DFT results

| Compound | System | Theory | Remark | Quadrupole coupling constant C_Q of ¹¹⁵In [MHz] | η (EFG) |
|---|---|---|---|---|---|
| InGaZnO4 quenched into the amorphous state at 3 K ps⁻¹ | In atom (bonded to 5 O; to 6 O without the defect; 2.58 Å from the defect) at an O vacancy holding one H (charge +1; as H on metal; the missing O was bonded to 2 In, 1 Ga and 1 Zn; nearest metals Ga at 1.6 Å, Zn at 2.0 Å, In at 2.2 Å, In at 2.6 Å and Zn at 3.3 Å) | r²SCAN | such values missed their lab check, which had only other elements; a learned potential made the glass | -263 | 0.08 |